HSE06 predicts that an As dangling bond (backed by one As, one Ga and one In) with added OH near the interface of Al2O3 on As-terminated In0.5Ga0.5As(001) (top interface Al$_{2}$O$_{3}$/In$_{0.5}$Ga$_{0.5}$As(001) with As termination, no. 1, 0.9 Å on the In$_{0.5}$Ga$_{0.5}$As side) (remark: one site in one model; the passivant doesn't stay bonded at the defect; the defect moves or rebonds away from this site; this method missed its lab check) has a Fermi-contact term A$_{iso}$ for As-75, atom of highest spin density, q = -1 of 212.6 MHz.